DFT results

formula; space group; functional; ΔEf [eV atom⁻¹]
Al2O2Se; I4/mmm; r2SCAN+rVV10; -2.08